According to r²SCAN+rVV10 with HSE06 band edges, SiGe(110) covered by WS2(0001) has a valence offset (film less substrate) of -0.278 eV and a conduction offset (film less substrate) of 0.217 eV.